Computed values

At the r2SCAN meta-GGA level, an In atom (bonded to 6 O; 2.94 Å from the defect) at interstitial H (charge -1; as a hydroxyl; nearest metals In at 2.5 Å, In at 2.6 Å, In at 2.8 Å, In at 2.9 Å and In at 3.3 Å) in glassy In$_{2}$O$_{3}$ (remark: such values missed their lab check, which had only other elements; a learned potential made the glass; it may ionize in a larger cell; metals trap two of the electrons, and in HSE06 such forms are almost never as stable as charge +1; the sign means little, as η is near 1) shows a C_Q (e²qQ/h) of ¹¹⁵In of 189 MHz and a quadrupolar asymmetry parameter η$_{Q}$ of 0.99.